AlGa₂P₂Sb, (11-20) slab, ≈8-Å-thick layer with the outermost Sb substituted by As, indices in the ordered crystal's lattice basis
functional: PBEsol
ionization energy: 5.18 eV

ordered In₀.₅Ga₁.₅BP₃ (P3m1, no. 156), neutral hydrogen interstitial defect, supercell size: 36 atoms
functional: PBE
calculated widest gap near the Fermi level: 0.284 eV
calculated gap between filled and empty levels: 0.000 eV

Cu2ZnSnS2Se2 (Fmm2), neutral S interstitial, 32-atom cell, from the pure elements
functional: PBEsol
formation energy: 1.71 eV

AgCu7O4 (C2/m)
functional: LDA
calculated widest gap near the Fermi level: 0.507 eV
calculated gap between filled and empty levels: 0.507 eV

ZrSi5N8 (I-4), neutral Si vacancy (site 2 of 2), 28-atom cell, from the pure elements
functional: SevenNet-l3i5 (machine-learned potential)
remark: doubtful: the cell, or its vacuum, may be too small for this result
formation energy: 7.17 eV

AsBa₆N₂P (Fm-3m, no. 225)
functional: r2SCAN
volume: 31.4 Å³/atom

scheelite GeO₄Zr (001), slab thickness = 10.7 Å
functional: PBE0@PBE
electron affinity: 2.88 eV

AlLi₄O₆Ta (010) (Amm2, no. 38), slab thickness = 15.5 Å
functional: LDA
remark: doubtful: it includes the strain energy of another functional's geometry
surface energy: 0.76 J/m2